Q: What does HSE06 give for CuMn3O8 [R-3m]?
A: The largest absolute integrated magnetization in any Mn atomic sphere is 2.82 μ_B, the largest absolute integrated magnetization in any Cu atomic sphere is 0.57 μ_B and the largest absolute integrated magnetization in any O atomic sphere is 0.21 μ_B.

Task: estimate the HSE06 result for Ce2O6Pa [P-3m1, No. 164].
Answer: largest absolute integrated magnetization in any Ce atomic sphere 0.51 μ_B

Task: estimate the HSE06 result for Br9Cd2Cs3Cu [P-3m1, No. 164].
Answer: largest absolute integrated magnetization in any Cu atomic sphere 0.58 μ_B

Task: estimate the HSE06 result for La3MnN5 [I4/mcm, No. 140].
Answer: largest absolute integrated magnetization in any Mn atomic sphere 0.98 μ_B

Task: estimate the HSE06 result for MoS2Cl3 [P21/c].
Answer: largest absolute integrated magnetization in any Mo atomic sphere 0.66 μ_B

Task: estimate the HSE06 result for AgFO4Tc [P-1, No. 2].
Answer: largest absolute integrated magnetization in any Ag atomic sphere 0.54 μ_B and largest absolute integrated magnetization in any F atomic sphere 0.12 μ_B

Task: estimate the HSE06 result for Br8Cu2In [C2/m, No. 12].
Answer: largest absolute integrated magnetization in any Cu atomic sphere 0.57 μ_B and largest absolute integrated magnetization in any Br atomic sphere 0.12 μ_B

Task: estimate the HSE06 result for NiPdI4 [C2/m].
Answer: largest absolute integrated magnetization in any Ni atomic sphere 1.55 μ_B and largest absolute integrated magnetization in any I atomic sphere 0.10 μ_B